PET-OMat-S (machine-learned potential) predicts that IrRu₃Si₄ (Pm, No. 6) has an E_form of -0.6 eV/atom. WC predicts that TaZr2TiSi8 (Amm2) (remark: doubtful: it includes the strain energy of another functional's geometry) has an E_form of -0.6 eV/atom. GGA-PBE predicts that ordered W₀.₅Mo₀.₅B (I-4m2, No. 119) (remark: doubtful: it includes the strain energy of another functional's geometry) has an E_form of -0.4 eV/atom. Measurements on AgGaTe2 (I-42d) find a formation enthalpy of -119.6 kJ/mol (298 K, EMF). rev-vdW-DF2 gives AgGaTe2 (R3m) an E_form of 0.0 eV/atom. LAK gives Ga₂Al₅P₂As₅ (R3m, No. 160) (remark: doubtful: it includes the strain energy of another functional's geometry) an E_form of -0.6 eV/atom. PET-MAD-S 1.6 (machine-learned potential) gives K₂BiSbTe₄ (C2/m, No. 12) an E_form of -0.7 eV/atom. GGA-PBE predicts that Pb2HfTiO6 (P4/mmm) has an E_form of -2.4 eV/atom. GGA-PBEsol gives MnZr₂MoB₈ (Pmmm, No. 47) an E_form of -0.7 eV/atom. GGA-PBE predicts that Sn₂GeSb (Cm, No. 8) (remark: doubtful: it includes the strain energy of another functional's geometry) has an E_form of 0.1 eV/atom. SevenNet-l3i5 (machine-learned potential) gives Ag2PbO2 (C2/c) an E_form of -0.5 eV/atom. MACE-MPA-0+D3(BJ) (machine-learned potential) gives BiNbO4 (P-4m2) an E_form of -2.1 eV/atom. optB88-vdW gives ordered Ga₀.₅In₀.₅As₀.₂₅Sb₀.₇₅ (Pm, No. 6) an E_form of -0.1 eV/atom.